Calculated properties

According to HSE06, a neutral S vacancy in zinc-blende CdS in F-43m has a ΔM_tot per vacancy of 0.00 Bohr magnetons.

At the r²SCAN level, TiFe5 in Cmmm shows a magnetic moment per atom of 1.74 μB per atom.